First-principles data

At the HSE06 hybrid DFT level, wurtzite AlN with Ca on 4.17% of the cation sites and Ta on 2.08% of the cation sites (stress-free, one quasi-random Al45Ca2TaN48 cell, single domain) (remark: the same calculation in r2SCAN+rVV10 missed its lab check) shows a piezoelectric constant d33 of 6.7 pm/V, a piezoelectric constant d31 of -2.7 pm/V, a piezoelectric constant d15 of -2.9 pm/V and a piezoelectric constant d33,f of a clamped film (along c) of 4.83 pm/V.
At the r2SCAN+rVV10 level, Ca and Ta co-doped wurtzite AlN (25% and 12.5% of cation sites, respectively) (stress-free, one quasi-random Al30Ca12Ta6N48 cell, single domain) (remark: this method missed its lab check) shows a piezoelectric constant d33 of 27.5 pm/V, a piezoelectric constant d31 of -8.6 pm/V, a piezoelectric constant d15 of -4.5 pm/V and a piezoelectric constant d33,f of a clamped film (along c) of 15.67 pm/V.